At the r²SCAN+rVV10 shifted to the HSE06 gap level, YIn2GaS6 (space group C2/c, monoclinic) shows a long-wavelength index of refraction of 2.40, an ε∞ of 5.75, a refractive index at a wavelength of 589 nm of 2.54, an optical birefringence (λ → ∞) of 0.075, a refractive-index anisotropy at 589 nm of 0.099 and an Abbe no. of 12.